Simulation summary

Within HSE06 ΔSCF, an O atom (bonded to 1 Ga at 1.96 Å and 3 Zn at 1.98 to 2.15 Å; 2.4 Å from the defect's centre; 4.3 Å into the amorphous InGaZn4O7 from the interface) at an O vacancy (charge 0; 2.0 Å into the amorphous InGaZn4O7 from the interface) in a stack of amorphous InGaZn<sub>4</sub>O<sub>7</sub> with an amorphous HfO<sub>2</sub> overlayer (remark: atoms' shifts narrowly missed their lab check; one small model of the interface; includes a wider rearrangement of the stack; atoms move off their sites) is found to have an O 1s binding energy shift relative to the average inside the defect-free amorphous InGaZn<sub>4</sub>O<sub>7</sub> of 0.54 eV.